ScAgSe2 (P-3m1, #164), (0001) biaxial strain, ε∥ = +1.5%, ε⊥ = 0 by PBEsol → mean electron mass 0.49 electron masses
zinc sulfide (F-43m, #216), lattice fixed to that of ZnSe by PBEsol → mean electron mass 0.14 electron masses [lab value: unstrained ZnS (cubic, F-43m): electron mass 0.34 m_e]